Relaxed structures from a DFT study of a free-standing (010) film of 5 cation layers cut from antipolar orthorhombic (Pbca) Hf0.5Zr0.5O2; indexed on a 10.0 × 5.2 × 5.1 Å cell, Hf and Zr in alternate planes, bare

They can include metastable forms, forms that only their symmetry keeps from distorting, and reference structures, such as a clean host or a free molecule. Many lattices were held, and may come from another functional. Learned potentials proposed many of the starting structures, and made any amorphous part.

A film (10 Hf, 40 O and 10 Zr atoms), relaxed in r2SCAN+rVV10:
60
Lattice="5.0634 0 0 0 10.0227 0 0 0 26.7" pbc="T T F"
O 2.511 4.969 7.015
O 2.511 9.981 7.015
O 0.161 2.482 7.154
O 0.161 7.494 7.154
Zr 3.829 3.773 7.904
Zr 3.829 8.785 7.905
Hf 1.342 1.197 8.125
Hf 1.342 6.209 8.125
O 2.877 2.304 8.8
O 2.877 7.316 8.8
O 0.013 4.903 9.044
O 0.013 9.914 9.044
O 2.533 4.922 9.63
O 2.533 9.933 9.63
O 0.42 2.282 9.879
O 0.42 7.294 9.879
Zr 3.825 1.21 10.541
Zr 3.825 6.221 10.541
Hf 1.291 3.825 10.833
Hf 1.291 8.837 10.833
O 2.982 2.797 11.444
O 2.982 7.808 11.444
O 0.018 0.146 11.811
O 0.018 5.158 11.811
O 2.533 0.147 12.24
O 2.533 5.159 12.24
O 0.467 2.775 12.553
O 0.467 7.786 12.553
Zr 3.808 3.82 13.197
Zr 3.808 8.832 13.197
Hf 1.262 1.178 13.497
Hf 1.262 6.19 13.497
O 2.967 2.226 14.099
O 2.967 7.237 14.099
O 0.002 4.867 14.478
O 0.002 9.879 14.478
O 2.509 4.881 14.91
O 2.509 9.892 14.91
O 0.424 2.255 15.197
O 0.424 7.266 15.197
Zr 3.795 1.223 15.865
Zr 3.795 6.234 15.865
Hf 1.237 3.833 16.146
Hf 1.237 8.844 16.146
O 2.851 2.73 16.795
O 2.851 7.741 16.795
O 5.043 0.127 17.081
O 5.043 5.138 17.081
O 2.478 0.086 17.666
O 2.478 5.097 17.666
O 0.263 2.711 17.842
O 0.263 7.722 17.842
Zr 3.796 3.794 18.612
Zr 3.796 8.805 18.612
Hf 1.201 1.217 18.721
Hf 1.201 6.228 18.721
O 2.596 2.47 19.514
O 2.596 7.481 19.514
O 5.001 0.04 19.685
O 5.001 5.052 19.685
